Formula; Space group; Method; Result
Sr3BO5; #140; DFT-r2SCAN; "interband ε2 (3 eV) 0.02; interband ε2 (5 eV) 0.08"
HfNi2Ge; #63; DFT-r2SCAN; "interband ε2 (0.5 eV) 32; interband ε2 (0.75 eV) 19; interband ε2 (1 eV) 20; interband ε2 (1.25 eV) 26; interband ε2 (1.5 eV) 30; interband ε2 (2 eV) 22"
Ba2PdPt; P21/m; DFT-r2SCAN; "interband ε2 (3 eV) 12; interband ε2 (5 eV) 5.0"
Al3Pd4Mg2; #12; DFT-r2SCAN; "interband ε2 (0.5 eV) 71; interband ε2 (0.75 eV) 40; interband ε2 (1 eV) 25; interband ε2 (1.25 eV) 20; interband ε2 (1.5 eV) 13; interband ε2 (2 eV) 7.0"
Au2Pd2Ca5; #64; DFT-r2SCAN; "interband ε2 (0.5 eV) 51; interband ε2 (0.75 eV) 40; interband ε2 (1 eV) 37; interband ε2 (1.25 eV) 24; interband ε2 (1.5 eV) 17; interband ε2 (2 eV) 11"
TiMoGe; Pnma; DFT-r2SCAN; "interband ε2 (0.5 eV) 70; interband ε2 (0.75 eV) 39; interband ε2 (1 eV) 34; interband ε2 (1.25 eV) 26; interband ε2 (1.5 eV) 26; interband ε2 (2 eV) 26"
YAgTe2; Amm2; r2SCAN+rVV10; "interband ε2 (3 eV) 6.7; interband ε2 (5 eV) 11"
Sr3Cu2In3; C2/m; DFT-r2SCAN; "interband ε2 (0.5 eV) 74; interband ε2 (0.75 eV) 40; interband ε2 (1 eV) 26; interband ε2 (1.25 eV) 24; interband ε2 (1.5 eV) 17; interband ε2 (2 eV) 12"